1. hexagonal lead telluride (P63/mmc): r2SCAN+rVV10 net magnetization 0.00 μB per atom
2. rhombohedral Cu3Se3Si (R-3): r2SCANh net magnetization 0.00 μB per atom
3. monoclinic O6Se2Ti (P21/c): r2SCAN+rVV10 net magnetization 0.00 μB per atom
4. cubic In3O4 (Fd-3m): r2SCAN+rVV10 net magnetization 0.00 μB per atom
5. Zr2TaNb6Pb (P4/nmm): r2SCAN net magnetization 0.00 μB per atom
6. Rb2Ba2FeNb3O12 (R3m): r2SCAN+U net magnetization 0.00 μB per atom
7. monoclinic AsKSSe (Cc): r2SCAN+rVV10 net magnetization 0.00 μB per atom
8. tetragonal ordered Mg0.25Hg0.5Cd0.25Se (I-42m): r2SCAN+rVV10 net magnetization 0.00 μB per atom
9. monoclinic Ba7Mn6O20Pb (Cm): r2SCAN+U (remark: the magnetic order is undecided) net magnetization 0.00 μB per atom
10. cubic CoGa2Li (Fm-3m): r2SCAN+rVV10 (remark: the magnetic order is undecided) net magnetization 0.00 μB per atom
11. Ba6IrPtBi (P312): r2SCAN+rVV10 net magnetization 0.00 μB per atom
12. trigonal NbTe6Ti2 (P-31m): rev-vdW-DF2 net magnetization 0.00 μB per atom
13. hexagonal BRu2Zn (P-6m2): r2SCAN net magnetization 0.00 μB per atom
14. hexagonal AsP2Ru3Ti3 (P-62c): r2SCAN+rVV10 net magnetization 0.00 μB per atom
15. trigonal barium digermanide (P-3m1): r2SCAN net magnetization 0.00 μB per atom
16. monoclinic Al2CaS3 (C2/m): r2SCAN net magnetization 0.00 μB per atom